Q: What does r²SCAN give for an interstitial fluorine atom paired with substitutional phosphorus on the silicon site (F_i–P_Si) in alpha-quartz silicon(IV) oxide (charge +1, C1 symmetry, atom: the defect's F, with 1 Si as neighbours)?
A: The maximum eigenvalue of the atom's 3×3 on-site Hessian block (all other atoms frozen) is 27.3 eV/Å², the middle eigenvalue of the on-site force-constant matrix with all other atoms held fixed is 4.99 eV/Å² and the minimum principal value of the onsite force-constant tensor Φ_ii (all other atoms clamped) is 3.96 eV/Å².

Task: estimate the r²SCAN result for a zinc antisite on the gallium site paired with substitutional nitrogen on the oxygen site (ZnGa–NO) in monoclinic indium gallium zinc oxide [P2/m] (Ga and Zn ordered in rows, charge +3, C1 symmetry, atom: the defect's N, with 2 O and 1 In as neighbours).
Answer: maximum eigenvalue of the atom's 3×3 on-site Hessian block (all other atoms frozen) 41.9 eV/Å², middle eigenvalue of the on-site force-constant matrix with all other atoms held fixed 27.2 eV/Å² and minimum principal value of the onsite force-constant tensor Φ_ii (all other atoms clamped) 5.98 eV/Å²

Q: What does r²SCAN give for substitutional oxygen on the nitrogen site paired with substitutional hafnium on the silicon site (ON–HfSi) in beta-trisilicon tetranitride [P63/m] (charge -3, C1 but nearly Cs symmetry, atom: the defect's O, with 1 Si and 1 Hf as neighbours)?
A: The maximum eigenvalue of the atom's 3×3 on-site Hessian block (all other atoms frozen) is 39.6 eV/Å², the middle eigenvalue of the on-site force-constant matrix with all other atoms held fixed is 13.8 eV/Å² and the minimum principal value of the onsite force-constant tensor Φ_ii (all other atoms clamped) is 5.02 eV/Å².

Q: What does r²SCAN give for an interstitial hydrogen atom paired with substitutional nitrogen on the oxygen site (H_i–N_O) in monoclinic zirconium(IV) oxide [P21/c] (charge 0, at a 3-fold site of O, C1 symmetry, atom: the defect's H, with 1 N and 2 Zr as neighbours)?
A: The maximum eigenvalue of the atom's 3×3 on-site Hessian block (all other atoms frozen) is 39.9 eV/Å², the middle eigenvalue of the on-site force-constant matrix with all other atoms held fixed is 2.64 eV/Å², the minimum principal value of the onsite force-constant tensor Φ_ii (all other atoms clamped) is 1.52 eV/Å² and the harmonic zero-point energy difference (H minus D) is 84 meV.

Q: What does r²SCAN give for a carbon vacancy defect paired with substitutional boron on the silicon site (VC–BSi) in 4H-carborundum (4H polytype, charge +1, C3v symmetry, atom: the defect's B, with 3 C as neighbours)?
A: The maximum eigenvalue of the atom's 3×3 on-site Hessian block (all other atoms frozen) is 22.8 eV/Å², the middle eigenvalue of the on-site force-constant matrix with all other atoms held fixed is 22.4 eV/Å² and the minimum principal value of the onsite force-constant tensor Φ_ii (all other atoms clamped) is 14.9 eV/Å².

Task: estimate the r²SCAN result for an interstitial hydrogen atom paired with substitutional carbon on the oxygen site (H_i–C_O) in m-hafnium(IV) oxide (charge +1, at a 3-fold site of O, C1 symmetry, atom: the defect's C, with 1 H, 1 O and 3 Hf as neighbours).
Answer: maximum eigenvalue of the atom's 3×3 on-site Hessian block (all other atoms frozen) 41.9 eV/Å², middle eigenvalue of the on-site force-constant matrix with all other atoms held fixed 25.8 eV/Å² and minimum principal value of the onsite force-constant tensor Φ_ii (all other atoms clamped) 11.0 eV/Å²

Task: estimate the r²SCAN result for a substitutional indium impurity paired with a substitutional carbon impurity (InSi–CSi) in diamond cubic elemental silicon (charge -1, C3v symmetry, atom: the defect's C, with 3 Si and 1 In as neighbours).
Answer: maximum eigenvalue of the atom's 3×3 on-site Hessian block (all other atoms frozen) 16.7 eV/Å², middle eigenvalue of the on-site force-constant matrix with all other atoms held fixed 16.4 eV/Å² and minimum principal value of the onsite force-constant tensor Φ_ii (all other atoms clamped) 10.9 eV/Å²

Task: estimate the r²SCAN result for C on Al's site next to interstitial H in alpha-Al2O3 [R-3c] (charge 0, C3 symmetry, atom: the defect's C, with 1 H and 3 O as neighbours).
Answer: maximum eigenvalue of the atom's 3×3 on-site Hessian block (all other atoms frozen) 73.1 eV/Å², middle eigenvalue of the on-site force-constant matrix with all other atoms held fixed 30.8 eV/Å² and minimum principal value of the onsite force-constant tensor Φ_ii (all other atoms clamped) 30.5 eV/Å²

Task: estimate the r²SCAN result for interstitial O next to interstitial O in β-Ga2O3 [C2/m] (charge +2, at a 3-fold site of O, C1 symmetry, atom: one of the defect's two O, with 2 O and 1 Ga as neighbours).
Answer: maximum eigenvalue of the atom's 3×3 on-site Hessian block (all other atoms frozen) 33.2 eV/Å², middle eigenvalue of the on-site force-constant matrix with all other atoms held fixed 19.2 eV/Å² and minimum principal value of the onsite force-constant tensor Φ_ii (all other atoms clamped) 6.99 eV/Å²

Task: estimate the r²SCAN result for F on O's site next to N on O's site in HfZrO4 [Pc] (polar orthorhombic phase, Hf and Zr in alternate (001) planes, charge +2, at a 3-fold site of O, C1 symmetry, atom: the defect's N, with 1 O, 2 Zr and 1 Hf as neighbours) (remark: the structure may be metastable in r2SCAN).
Answer: maximum eigenvalue of the atom's 3×3 on-site Hessian block (all other atoms frozen) 23.7 eV/Å², middle eigenvalue of the on-site force-constant matrix with all other atoms held fixed 13.7 eV/Å² and minimum principal value of the onsite force-constant tensor Φ_ii (all other atoms clamped) 9.35 eV/Å²

Task: estimate the r²SCAN result for interstitial O in wurtzite GaN [P63mc] (charge 0, Cs symmetry, atom: the defect's O, with 1 N and 2 Ga as neighbours).
Answer: maximum eigenvalue of the atom's 3×3 on-site Hessian block (all other atoms frozen) 40.4 eV/Å², middle eigenvalue of the on-site force-constant matrix with all other atoms held fixed 17.9 eV/Å² and minimum principal value of the onsite force-constant tensor Φ_ii (all other atoms clamped) 1.97 eV/Å²

Task: estimate the r²SCAN result for an interstitial hydrogen atom paired with an oxygen vacancy defect (H_i–Vac_O) in c-diindium trioxide (charge +1, C1 symmetry, atom: the defect's H, with 4 In as neighbours) (remark: the H fills the vacancy).
Answer: maximum eigenvalue of the atom's 3×3 on-site Hessian block (all other atoms frozen) 4.06 eV/Å², middle eigenvalue of the on-site force-constant matrix with all other atoms held fixed 2.17 eV/Å², minimum principal value of the onsite force-constant tensor Φ_ii (all other atoms clamped) 1.34 eV/Å² and harmonic zero-point energy difference (H minus D) 43 meV